Calculated properties

Crystal, Symmetry, Case, Method, Remark, Direction-averaged hole mass m_h (harmonic mean) [m_0]
CaTiO3, Pm-3m, with the lattice vectors of PbTiO3, DFT (PBEsol), doubtful, 1.172